splitting of surface-bound NH into adsorbed hydrogen and nitrogen atoms on Ru(10$\bar{1}$1)
functional: rev-vdW-DF2
remark: not checked against measurements
ΔE$_{rxn}$ (species adsorbed separately): -0.03 eV